| formula | symmetry | case | functional | remark | electron affinity [eV] |
|---|---|---|---|---|---|
| Hg2Zn3S2Te3 | Imm2 | (010) surface, 8.5 Å film | HSE06 | - | 3.85 |
| Sc2CrH6 (1 1 1) | Fm-3m, #225 | 11.2 Å thick layer | r²SCAN+rVV10 | - | 2.26 |
| BaMgF4 (0 1 0) | Cmc21, #36 | 21.9 Å thick layer | HSE06 | - | 0.85 |
| KAg2PSe4 | I-42m | (100) surface, 13.7 Å film | r2SCAN | - | 3.59 |
| NaO2Cl | C2/c | (100) surface, 5.8 Å film | r2SCAN | - | 1.96 |
| CsCl-type KF (1 1 0) | - | 9.0 Å thick layer | PBEsol | - | 0.70 |
| Ca2CdO3 (0 0 1) | Immm, #71 | 15.0 Å thick layer | HISS | - | 1.30 |
| In3GaPAs3 (11-20) | P3m1, #156 | 4.2 Å thick layer | r2SCAN | - | 3.56 |
| Sr3Si2As4 (0 0 1) | C2/c, #15 | 6.2 Å thick layer | PBEsol | doubtful: this method may have relaxed the cell to another structure than the given one | 3.44 |
| Ta3O7F | Cmmm | (010) surface, 10.7 Å film | EV93 | - | 2.45 |
| LiSbF6 (10-10) | R-3, #148 | 4.5 Å thick layer | PBEsol+D3(BJ) | - | 6.37 |
| Pb4SnSSe4 (11-20) | R3m, #160 | 4.3 Å thick layer | HSE06 | - | 3.03 |